First-principles data

r²SCAN+rVV10 predicts that the reaction [S]* + Hf(NMe2)4 → NMe2* + [S]Hf(NMe2)3* (Hf(NMe2)4 = tetrakis(dimethylamido)hafnium) at a full inhibitor layer of benzenethiol (bound by PhSH → C6H5* + S* + ½ H2; 2.0 per nm²) on clean W(110) (1.48 nm² supercell) (remark: an unconfirmed saddle) has a partial charge of the reacting W atom at the transition state from Bader analysis of 0.59 e, a partial charge of the reacting S atom at the transition state from Bader analysis of -0.99 e, a partial charge of the reacting Hf atom at the transition state from Bader analysis of 2.45 e and a partial charge of the reacting N atom at the transition state from Bader analysis of -1.14 e.